According to r2SCAN, Nb3Al in P4/mmm has a calculated band gap of 0.00 eV. Experimentally, Nb3Al (phase not stated) has a band gap of 0 eV (a metal, no gap).